Computed values

Task: estimate the r²SCAN result for the (301) facet of NdCd6 (I4/mmm, No. 139).
Answer: surface energy γ 0.7 J/m²

Task: estimate the r²SCAN result for the (001) facet of Cu6Zn2Ge (Cmcm, No. 63).
Answer: surface energy γ 1.0 J/m²

Task: estimate the r²SCAN result for the (001) facet of Cu2InAlSe2S2 (C2, No. 5).
Answer: surface energy γ 0.5 J/m²

Task: estimate the r²SCAN result for the (011) surface of Zr3Mn4Ge4 (Immm).
Answer: surface energy γ 1.6 J/m²

Q: What does r2SCAN+rVV10 give for the (11-2) surface of Sr14Nb6O29 (P1) (remark: perhaps lowered by a distortion)?
A: The surface energy γ is 1.0 J/m².

Task: estimate the r²SCAN result for the (0001) facet of Ni3AlO6 (P-3m1, No. 164).
Answer: surface energy γ 0.9 J/m²

Q: What does r²SCAN give for the (011) facet of Sr3Ag6Cd5 (Immm, No. 71)?
A: The surface energy γ is 0.7 J/m².

Q: What does r²SCAN give for the (101) facet of chalcopyrite-type NaPN2 (remark: may be polar)?
A: The surface energy γ is 2.0 J/m².

Task: estimate the r²SCAN result for the (010) facet of Sc7Ge2Te2 (Imm2, No. 44).
Answer: surface energy γ 0.8 J/m²

Q: What does r²SCAN give for the (2-1-12) facet of PrHfSbO6 (P312, No. 149)?
A: The surface energy γ is 1.2 J/m².

Q: What does r²SCAN give for the (120) facet of Sr4V4O11 (Pm, No. 6)?
A: The surface energy γ is 1.0 J/m².

Q: What does r2SCAN+rVV10 give for the (114) facet of scheelite-type NaYMo2O8 (I-4, No. 82)?
A: The surface energy γ is 0.9 J/m².

Q: What does r2SCAN+rVV10 give for the (20-1) surface of Pb2Te3 (C2/c)?
A: The surface energy γ is 0.4 J/m².

Task: estimate the r²SCAN result for the (001) facet of BaRuO4 (I4_1/a, No. 88).
Answer: surface energy γ 0.4 J/m²

Q: What does r²SCAN give for the (10-10) facet of Zr6PtBi2 (P-62m, No. 189)?
A: The surface energy γ is 1.4 J/m².

Q: What does r²SCAN give for the (20-25) facet of Zr2RhAl3 (R-3m, No. 166)?
A: The surface energy γ is 2.0 J/m².